First-principles data

DD-PBE0 on HSE06 geometries run on cubic In2O3, oxygen-tin pair (O_{i}–Sn_{In}), charge 0, spin 1/2, on the In site with 6 O at a mean 2.19 Å, about C1 symmetry, nucleus: In with 6 O at 2.09 to 2.21 Å, 3.84 Å from the atom with the most spin (remark: this charge is never the stable one) finished: quadrupole coupling eQVzz/h of ¹¹⁵In = 148 MHz, net spin on the atom (in its Voronoi cell) = 0.002 electrons
HSE06 run on wurtzite GaN in P63mc, In on Ga's site next to a vacancy of Ga, charge -1, spin 1, about Cs symmetry, nucleus: In with 4 N at 2.04 to 2.19 Å, part of the defect, 4.57 Å from the atom with the most spin finished: quadrupole coupling eQVzz/h of ¹¹⁵In = -242 MHz, field-gradient asymmetry η = 0.81, net spin on the atom (in its Voronoi cell) = 0.001 electrons, net s spin on the atom (in its PAW sphere) = -0.001 electrons, net d spin on the atom (in its PAW sphere) = 0.002 electrons
PBEsol on HSE06 geometries run on InGaZnO4 in P2/m, #10, tungsten-lithium pair (W_{In}–Li_{Zn}), Ga and Zn ordered in rows, charge 0, spin 1, on the In site with 6 O at a mean 2.19 Å, about C1 symmetry, nucleus: In with 6 O at 2.14 to 2.24 Å, 3.35 Å from the atom with the most spin (remark: sensitive to the k-mesh) finished: quadrupole coupling eQVzz/h of ¹¹⁵In = 150 MHz, net spin on the atom (in its Voronoi cell) = 0.027 electrons